1. V_O near the HfO2/InP(001) interface (In-terminated InP), 1.2 Å into the amorphous HfO2 from interface 1, the upper cation-terminated (001) face of InP against HfO2, at a site bonded to 2 Hf + 1 In: HISS (remark: one site in one model; a metastable level in HSE06; a nearby site is lower; a lower state of another sort isn't counted; a lower structure may be missing; the same calculation in HSE06 missed its lab check) trap energy ET − EV for the +2/+1 transition, with respect to the InP valence band 1.33 eV
2. a P vacancy near the interface of Al2O3 on In-terminated InP(001), 2.0 Å into the InP from interface 1, the upper cation-terminated (001) face of InP against Al2O3, at a site bonded to 4 In: TASK (remark: one site in one model; includes a wider rearrangement of the stack; not converged with the cell's size; a charge may be bound only by the small cell; the same calculation in HSE06 missed its lab check) trap energy ET − EV for the 0/-1 transition, with respect to the InP valence band 1.15 eV